Compound	Space group	expt.	Theory	Remark	Formation energy [eV per atom]
tetragonal Cs$_{2}$SrCdBi$_{2}$	P$\bar{4}$m2	-	DFT (PBEsol)	-	-0.57
tetragonal Cd$_{4}$S$_{2}$SeTe	P$\bar{4}$m2	-	r2SCAN+D3(BJ)-ATM	-	-0.72
CdTa3B8	P6/mmm	-	SevenNet-0 (machine-learned potential)	-	-0.46
tetragonal AgCu$_{2}$AsTe$_{4}$	I$\bar{4}$2m	-	MS0	doubtful: it includes the strain energy of another functional's geometry	-0.04
orthorhombic Nb$_{4}$TeS	Imma	-	HSE06+D3(BJ)	-	-0.61
rhombohedral Ti$_{2}$AlN	R$\bar{3}$m	-	HSE06 hybrid DFT	-	-1.20
rhombohedral B$_{4}$PNSb$_{2}$	R3m	-	HSE06 hybrid DFT	-	0.48
orthorhombic Hf$_{3}$AgAu$_{2}$Zn$_{6}$	Immm	-	DFT (PBEsol)	-	-0.19
monoclinic KNa$_{2}$TlBrCl$_{3}$	Pm	-	HSE06 hybrid DFT	-	-1.70
rhombohedral HgCd$_{6}$SeTe$_{6}$	R3m	-	HSE06 hybrid DFT	-	-0.56
hexagonal LaNi$_{3}$Cu$_{2}$	P6/mmm	formation enthalpy = -128.3 kJ/mol, or -0.2216 eV/atom (298 K)	DFT (PBEsol)	-	-0.24
CuIn4	Pm-3m	-	DFT (PBEsol)	-	0.15